First-principles data

At the HSE06 level, ordered Si0.25Ge0.75C (P-43m) shows a calculated band gap of 2.53 eV. According to HSE06, ordered Mg1.5Hg0.5PbS3 (P3m1) has a density of 4.507 g/cm³, a mean distance to the nearest neighbour of 2.544 Å, a lattice constant a of 4.132 Å, a lattice constant c of 21.93 Å and a mean distance from the Pb site to its 4 nearest neighbours of 2.852 Å.